DFT results

Task: estimate the OFR2 result for monoclinic AuAsO2 (space group #11).
Answer: electron band mass 0.53 m_0

Q: What does DFT (PBEsol) give for cubic Lu2Si2O7 (space group #227)?
A: The electron band mass is 1.13 m_0.

Task: estimate the r2SCAN meta-GGA result for tetragonal Sc2GaAlN4 (space group #82).
Answer: electron band mass 1.78 m_0

Task: estimate the r2SCAN meta-GGA result for trigonal CaSn2Se3 (space group #164).
Answer: electron band mass 0.19 m_0

Q: What does DFT (PBEsol) give for orthorhombic BaCa2S3 (space group #71)?
A: The electron band mass is 0.47 m_0.

Q: What does r2SCAN meta-GGA give for Mg2CdZn2Te5 (space group R3m)?
A: The electron band mass is 0.14 m_0.

Task: estimate the DFT (PBEsol) result for trigonal CdZn2Te3 (space group #157).
Answer: electron band mass 0.08 m_0

Task: estimate the WC result for orthorhombic Ca3CdO4 (space group #47).
Answer: electron band mass 0.34 m_0

Task: estimate the DFT (PBEsol) result for tetragonal Mg2GeS4 (space group #121).
Answer: electron band mass 0.31 m_0

Q: What does r2SCAN meta-GGA give for trigonal MgCdZn2S4 (space group #156)?
A: The electron band mass is 0.21 m_0.

Task: estimate the WC result for tetragonal AgScSnO4 (space group #82).
Answer: electron band mass 0.57 m_0

Task: estimate the DFT (PBEsol) result for cubic Au3N (space group #221) (remark: doubtful: the gap is so narrow that the bands may be inverted).
Answer: electron band mass 0.35 m_0

Task: estimate the DFT (PBEsol) result for Mg3CdZn2O6 (space group P3m1).
Answer: electron band mass 0.28 m_0

Q: What does DFT-LDA give for orthorhombic MgZn3Se3Te (space group #38)?
A: The electron band mass is 0.11 m_0.

Task: estimate the HSE06+D3(BJ) result for monoclinic Al2S2Se (space group #12) (remark: doubtful).
Answer: electron band mass 0.50 m_0

Task: estimate the r2SCAN meta-GGA result for KBaSF (space group P4/nmm).
Answer: electron band mass 0.89 m_0

Q: What does optB88-vdW give for tetragonal RbNa2TaSe4 (space group #121)?
A: The electron band mass is 1.01 m_0.

Q: What does r2SCAN+rVV10 give for tetragonal MgAg2SiS4 (space group #82)?
A: The electron band mass is 0.25 m_0.

Task: estimate the MS-PBEl result for monoclinic Ag2LuGaSe2Te2 (space group #5).
Answer: electron band mass 0.20 m_0

Q: What does r2SCAN meta-GGA give for orthorhombic Rb4AlGa3Si2Ge2 (space group #44) (remark: doubtful)?
A: The electron band mass is 0.26 m_0.

Q: What does MS-PBEl give for rhombohedral TlAlPAs (space group #160) (remark: doubtful: the gap is so narrow that the bands may be inverted)?
A: The electron band mass is 0.03 m_0.

Q: What does r2SCAN meta-GGA give for orthorhombic Cd2InPN4 (space group #31)?
A: The electron band mass is 0.19 m_0.

Task: estimate the DFT-LDA result for hexagonal KIBr2 (space group #194).
Answer: electron band mass 0.57 m_0

Task: estimate the N12 result for tetragonal AgCd2AlSe4 (space group #121).
Answer: electron band mass 0.10 m_0

Task: estimate the TPSS result for Cs2TeF4Cl2 (space group I4/mmm) (remark: doubtful).
Answer: electron band mass 1.97 m_0

Task: estimate the PBEsol+D3(BJ) result for monoclinic Al2TeSSe (space group #9).
Answer: electron band mass 0.34 m_0

Q: What does TASK give for orthorhombic AgRhSnS4 (space group #74)?
A: The electron band mass is 0.37 m_0.

Q: What does SCAN+rVV10 give for tetragonal LaBiO2Te (space group #107)?
A: The electron band mass is 0.18 m_0.

Task: estimate the DFT (PBEsol) result for orthorhombic ScIn2N3 (space group #71).
Answer: electron band mass 0.13 m_0

Q: What does mBJ give for triclinic CuAgCdSiSe2Te2 (space group #1)?
A: The electron band mass is 0.16 m_0.

Q: What does optB88-vdW+U give for monoclinic Mg3Zn2S3Se2 (space group #8)?
A: The electron band mass is 0.20 m_0.

Q: What does r2SCAN+rVV10 give for tetragonal ZnTlInSnP4 (space group #82)?
A: The electron band mass is 0.06 m_0.